First-principles data

formula; symmetry; system; functional; remark; result
CoTi2Zn; P4/mmm; (110)-oriented surface, 8.5 Å thick film; PBEsol; -; calculated energy gap 0.00 eV
Sr2CaPd3Sb4; C222; In substituting for Pd (8-fold site), 1 in 9; r2SCAN; -; substitutional energy 0.10 eV
AuSn3; C2; neutral Au_i defect, 32 atoms/cell; GAM; -; near-Fermi-level density of states (DOS, window half-width ≈ 0.4 eV) 0.424 states/eV per atom
CuGe2Pt3Sc3; P-62m; -; PET-MAD-S 1.6 (machine-learned potential); -; lowest q = 0 optical phonon frequency ν_opt (minus sign if imaginary) 37.99 1/cm
Nb4Si3Ta; I4/mcm; (101)-oriented surface, 9.0 Å thick film; r2SCAN; -; near-Fermi-level density of states (DOS, window half-width ≈ 0.2 eV) 0.560 states/eV per atom
CrGe; P6/mmm; (10-10)-oriented surface, 14.3 Å thick film; HISS; -; calculated energy gap 0.00 eV
Cr4N; Fdd2; -; PET-OMat-S (machine-learned potential); -; incompressibility 249 GPa
C3Cu2K2Si; I4mm; -; PBEsol; -; "directional harmonic mean hole mass ⟨1/mh*⟩⁻¹ 1.000 m_e; highest Γ-point phonon frequency of the simulation cell 1945 1/cm; mixing energy relative to KCuC2 and KCuSi2 in the P4/mmm structure 143.7 meV/atom"
CaIr2Si2Sr; P4mm; neutral V_Si defect (site 1 of 2), 24-atom cell, μi = μi(pure element); vdW-DF-cx; doubtful: it includes the strain energy of another functional's geometry; defect formation enthalpy ΔHf 3.24 eV
Hf2TaNb3C6; P-3m1; neutral Nb vacancy (site 2 of 2), 48-atom cell, from the pure elements; PET-OMAD-S (machine-learned potential); -; defect formation enthalpy ΔHf 5.34 eV
EuTl3; Pm-3m; (111)-oriented surface, 8.2 Å thick film; PBEsol; -; γ_surf 0.62 J/m^2
Al5CoNiRu3; P4mm; (110)-oriented surface, 8.3 Å thick film; PBEsol; -; γ_surf 2.38 J/m^2
L12 NbRu3; Pm-3m; Cd substituting for Nb, 1 in 8; HSE06; -; near-Fermi-level density of states (DOS, window half-width ≈ 0.4 eV) 0.873 states/eV per atom
MgHgS2; Cm; -; HISS; -; calculated energy gap 2.83 eV
Pt4Cu3; I4/mmm; (100) surface, 4.1 Å film; r2SCAN; -; work function Φ 4.97 eV
Ga2InSn; P4/nmm; (101)-oriented surface, 8.2 Å thick film; PBEsol; -; γ_surf 0.39 J/m^2